r2SCAN+U run on double perovskite Ca₂FeOsO₆ finished: magnetisation = 0.20 T
r2SCAN+U run on Cs3Mo2Cl9 (R3m) finished: magnetisation = 0.00 T, lead of parallel spins over the best other order = -38 meV per magnetic atom
r2SCAN+U run on vanadium monoxide (R3m) finished: magnetisation = 0.00 T, lead of parallel spins over the best other order = -384 meV per magnetic atom
r2SCAN+U run on cubic cobalt(II) oxide (Fm3̄m) finished: magnetisation = 0.00 T, lead of parallel spins over the best other order = -69.2 meV per magnetic atom